Calculated properties

With DFT-r2SCAN, we obtain for Lu2RuO5 (Pnma) a ΔE_f of -2.70 eV atom⁻¹.
Calculations on Mn2HfO6 (P-31m, #162) with r2SCAN+U yield a ΔE_f of -2.53 eV atom⁻¹.